Simulation summary

the gas-phase ligand-exchange reaction WBr5 + AlCl3 → WBr4Cl + AlBrCl2 was studied in r2SCAN-D4//ωB97X-D3(BJ) (remark: not checked against measurements; strong spin-orbit coupling is left out), where its reaction enthalpy at 298 K equals 1.0 kJ/mol.
the homogeneous gas-phase abstraction Rh(η5-C5H4Et)(CO)2 + CH3 → Rh(cyclo[C(CHCH3)CHCHCHCH])(CO)2 + CH4 was studied in PW6B95-D3(BJ)//ωB97X-D3(BJ) (remark: the same calculation in ωB97M-V missed its lab check on transition metals' reaction enthalpies), where its reaction enthalpy at 298 K equals -82.5 kJ/mol.
Within r2SCAN-D4//ωB97X-D3(BJ), the gas-phase ligand exchange Ru(MeCp)2 + AlCl3 → Ru(MeCp)Cl + Al(MeCp)Cl2 (remark: not checked against measurements) is found to have a reaction enthalpy at 298 K of 229.8 kJ/mol.
Within PBE0-D3(BJ)//ωB97X-D3(BJ), the gas-phase ligand-exchange reaction In(CH3)3 + GeH4 → InH(CH3)2 + GeH3CH3 (remark: not checked against measurements) is found to have a reaction enthalpy at 298 K of -8.9 kJ/mol.